tetragonal Hf2SrBaO6 (P4/mmm) (-3% biaxial strain in the (001) plane) was studied in DFT (r2SCAN), where its mean in-plane stress σ_∥ (positive = tensile) equals -14.48 GPa.
Within DFT (r2SCAN), orthorhombic Ga10Fe2HfSr (Pmmm) is found to have an electronic density of states near the Fermi level (within about 0.4 eV) of 0.387 states/eV per atom.
Within PBE+D3(BJ), Bi2Sb2SeTe5 (Cm) (+1.5% uniaxial strain along [010]) is found to have a distance from tellurium to the furthest atom in its first coordination sphere of 3.252 Å and a mean ε_trans of -0.507 %.
Within DFT (r2SCAN), HfNbZr2O8 (I-42m) is found to have a calculated band gap of 0.00 eV.